Compound & Symmetry & Case & Method & Work function φ [eV] \\
\hline
NbAsP & C2/m & (100) surface, 7.9 Å film & PBEsol & 3.81 \\
TaNbP4 & Cm & (010) surface, 8.1 Å film & revTPSS & 4.39 \\